DFT results

formula & method & remark & result \\
\hline
cubic LiF(100)/tetragonal PrOI(001) heterojunction, lattice match 2 & r2SCAN+rVV10 with HSE06 band edges & 4f levels left out & valence band offset (LiF relative to PrOI) -2.84 eV; conduction band offset (LiF relative to PrOI) 4.69 eV \\
tetragonal AgInS2(110)/orthorhombic Bi2S3(100) heterojunction & r2SCAN+rVV10 with HSE06 band edges & - & valence band offset (AgInS2 relative to Bi2S3) 0.540 eV; conduction band offset (AgInS2 relative to Bi2S3) 0.368 eV \\
cubic AlAs(111)B/InSe(0001) [P63/mmc] heterojunction, lattice match 2 & r2SCAN+rVV10 with HSE06 band edges & - & valence band offset (AlAs relative to InSe) 0.849 eV; conduction band offset (AlAs relative to InSe) 1.71 eV \\
hexagonal MoSe2(0001)/orthorhombic Ca2SnO4(010) heterojunction & r2SCAN+rVV10 with HSE06 band edges & - & valence band offset (MoSe2 relative to Ca2SnO4) 1.44 eV; conduction band offset (MoSe2 relative to Ca2SnO4) -1.64 eV \\
F-43m GaP(110) on Pna21 CdP2(100) & r2SCAN+rVV10 with HSE06 band edges & - & valence band offset (GaP relative to CdP2) 0.141 eV; conduction band offset (GaP relative to CdP2) 0.236 eV \\
F-43m BN(110) on I-42d ZnSnSb2(110) & r2SCAN+rVV10 with HSE06 band edges & - & valence band offset (BN relative to ZnSnSb2) -2.88 eV; conduction band offset (BN relative to ZnSnSb2) 2.55 eV \\
P213 RuSi(110) on Pnma Ca3AsN(100) & r2SCAN+rVV10 with HSE06 band edges & - & valence band offset (RuSi relative to Ca3AsN) 0.305 eV; conduction band offset (RuSi relative to Ca3AsN) -0.629 eV \\
trigonal Nd2O2S(0001)/hexagonal WS2(0001) heterojunction & r2SCAN+rVV10 with HSE06 band edges & 4f levels left out & valence band offset (Nd2O2S relative to WS2) -0.0837 eV; conduction band offset (Nd2O2S relative to WS2) 2.30 eV \\
Cmc21 BaZnF4(010) on I-42d CuInSe2(110) & r2SCAN+rVV10 with HSE06 band edges & - & valence band offset (BaZnF4 relative to CuInSe2) -4.39 eV; conduction band offset (BaZnF4 relative to CuInSe2) 2.04 eV \\
cubic NiO(100)/tetragonal Pb2ZrTiO6(110) [perovskite (100)] heterojunction & r2SCAN+rVV10 with HSE06 band edges & - & valence band offset (NiO relative to Pb2ZrTiO6) 0.372 eV \\
trigonal CaMg2Sb2(0001)/cubic InSb(111)A heterojunction & r2SCAN+rVV10 with HSE06 band edges & - & valence band offset (CaMg2Sb2 relative to InSb) 0.0899 eV \\
tetragonal NdSF(001)/orthorhombic CsPbBr3(010) heterojunction & r2SCAN+rVV10 with HSE06 band edges & 4f levels left out & valence band offset (NdSF relative to CsPbBr3) -0.860 eV; conduction band offset (NdSF relative to CsPbBr3) -0.473 eV \\
cubic NaBr(100)/rhombohedral KDyS2(0001) heterojunction, lattice match 2 & r2SCAN+rVV10 with HSE06 band edges & 4f levels left out & valence band offset (NaBr relative to KDyS2) -2.43 eV; conduction band offset (NaBr relative to KDyS2) -0.256 eV \\
trigonal La2O3(01-11)/tetragonal Th2N2Te(101) heterojunction & r2SCAN+rVV10 with HSE06 band edges & - & valence band offset (La2O3 relative to Th2N2Te) -2.65 eV; conduction band offset (La2O3 relative to Th2N2Te) 0.580 eV \\
cubic BaF2(111)/cubic InP(111)A heterojunction, lattice match 3 & r2SCAN+rVV10 with HSE06 band edges & - & valence band offset (BaF2 relative to InP) -5.49 eV; conduction band offset (BaF2 relative to InP) 1.96 eV \\
cubic CaF2(110)/monoclinic GdTaO4(001) heterojunction & r2SCAN+rVV10 with HSE06 band edges & 4f levels left out & valence band offset (CaF2 relative to GdTaO4) -2.22 eV; conduction band offset (CaF2 relative to GdTaO4) 1.67 eV \\